formula	symmetry	case	method	result	measured
zirconium silicon selenide	#129	-	MACE-MPA-0+D3(BJ) (machine-learned potential)	elastic stiffness constant C44 100.4 GPa; ν_VRH 0.194; polycrystalline longitudinal sound velocity 6.529 km s⁻¹; transverse elastic wave velocity in the polycrystal 4.022 km s⁻¹; Debye temperature (elastic) 505.8 K	-
Ca2AlTaO6	P4/mmm	-	SevenNet-l3i5 (machine-learned potential)	elastic stiffness constant C44 79.80 GPa	-
LiZr	#221	-	GGA-PBEsol	elastic stiffness constant C44 47.24 GPa; ν_VRH 0.330	-
Ge3Si3N8	#146	-	PET-OMAD-S (machine-learned potential)	elastic stiffness constant C44 101.5 GPa; ν_VRH 0.280; HV (empirical estimate) 17.42 GPa; polycrystalline longitudinal sound velocity 8.952 km s⁻¹; transverse elastic wave velocity in the polycrystal 4.950 km s⁻¹; Debye temperature (elastic) 751.4 K	-
rock-salt InSb	Fm-3m	-	GGA-PBEsol	elastic stiffness constant C44 6.04 GPa	-
gold	-	-	GGA-PBE	elastic stiffness constant C44 27.77 GPa	C44 40 GPa (single crystal)
InAlN2	R3m	-	PET-OMAD-S (machine-learned potential)	elastic stiffness constant C44 59.81 GPa; ν_VRH 0.301; HV (empirical estimate) 11.01 GPa; polycrystalline longitudinal sound velocity 6.842 km s⁻¹; transverse elastic wave velocity in the polycrystal 3.653 km s⁻¹; Debye temperature (elastic) 517.9 K	-
GeZnO2	#156	using the CdZnO2 cell parameters	GGA-PBE	elastic stiffness constant C44 -44.18 GPa	-
zirconium monosilicide	#225	using the ZrAs cell parameters	PW91	elastic stiffness constant C44 24.14 GPa	-
Ta2MoSi6	I4/mmm	-	MACE-MPA-0 (machine-learned potential)	elastic stiffness constant C44 146.8 GPa; ν_VRH 0.226; polycrystalline longitudinal sound velocity 6.964 km s⁻¹; transverse elastic wave velocity in the polycrystal 4.144 km s⁻¹; Debye temperature (elastic) 565.0 K	-
β-moly disilicide	#180	-	GGA-PBE	elastic stiffness constant C44 141.9 GPa	-
In4Se3S	P3m1	P3m1 order with 0% unlike pairs	PET-MAD-S 1.6+D3(BJ) (machine-learned potential)	elastic stiffness constant C44 10.00 GPa; maximum zone-centre vibrational frequency of the computational cell 282.2 1/cm; energy relative to the P3m1 ordering with 17% unlike pairs -0.236 meV per atom	-